Calculations on the (10-10) surface of FeRu (P63/mmc) with r2SCAN yield a surface energy of 2.53 J/m2. With r2SCAN, we obtain for the MgZr$_{2}$CN$_{2}$(11-20) surface (R3m) a surface energy of 2.36 J/m2. With r2SCAN, we obtain for the (100) surface of Si3N4 (Pnma) a surface energy of 1.78 J/m2. As measured, Si3N4 (phase not stated) has a mean surface energy of 1.8 J/m² (clean powder). Calculations on the Mn$_{2}$Co$_{2}$Al$_{3}$(001) surface (I4/mmm) with r2SCAN yield a surface energy of 1.83 J/m2. With LDA, we obtain for the (221) surface of VPt3 (Pm-3m) a surface energy of 2.46 J/m2. With r2SCAN+rVV10, we obtain for the ScZr$_{2}$NbFe$_{8}$(10-17) surface (R3m) a surface energy of 2.71 J/m2. Calculations on the (041) surface of Ti2VAl (Cmcm) with r2SCAN yield a surface energy of 2.11 J/m2. Calculations on the (20-21) surface of HfFeP (P-62m) with r2SCAN yield a surface energy of 1.99 J/m2. With r2SCAN, we obtain for the CaCo$_{2}$N$_{2}$(11-22) surface (P-3m1) a surface energy of 1.09 J/m2. Calculations on the La$_{2}$Be$_{2}$GeAs(10-13) surface (P6$_{3}$mc) with r2SCAN yield a surface energy of 1.17 J/m2. With r2SCAN+rVV10, we obtain for the K$_{2}$AsSe$_{3}$(001) surface (C2/m) (remark: perhaps lowered by a distortion) a surface energy of 0.28 J/m2. With r2SCAN+rVV10, we obtain for the K$_{2}$NaAs(0001) surface (P6$_{3}$/mmc) a surface energy of 0.23 J/m2. With r2SCAN, we obtain for the ZrMnNi(311) surface (Amm2) a surface energy of 2.02 J/m2. Calculations on the (110) surface of Th4CoPd14In (C2/m) with r2SCAN yield a surface energy of 1.49 J/m2. With r2SCAN, we obtain for the (310) surface of Fe11Co2Pd3 (Pm-3m) a surface energy of 2.36 J/m2. With r2SCAN, we obtain for the (010) surface of GaAlS3 (Cc) a surface energy of 0.49 J/m2. Calculations on the TiMnRuAl(110) surface (F-43m) with r2SCAN+rVV10 yield a surface energy of 2.38 J/m2. With r2SCAN, we obtain for the V$_{3}$O$_{4}$(100) surface (Fd-3m) (remark: may be polar) a surface energy of 1.47 J/m2. With r2SCAN, we obtain for the Co$_{2}$Pd$_{5}$PbSeS(118) surface (I4mm) a surface energy of 0.86 J/m2. With r2SCAN+rVV10, we obtain for the (110) surface of Cu2BeGeSe4 (I-4) a surface energy of 0.86 J/m2. With r2SCAN, we obtain for the Mn$_{4}$Ge(100) surface (I4/m) a surface energy of 1.68 J/m2. Calculations on the Ti$_{4}$SiN$_{3}$(10-10) surface (P6$_{3}$/mmc) with r2SCAN yield a surface energy of 1.65 J/m2. With r2SCAN, we obtain for the Mn$_{5}$BeB$_{2}$(114) surface (I4/mcm) a surface energy of 2.50 J/m2. With r2SCAN, we obtain for the (1-11) Rb4KBaMg8Ga8(NO)F48·2H2O surface (P1) (remark: perhaps lowered by a distortion) a surface energy of 0.53 J/m2.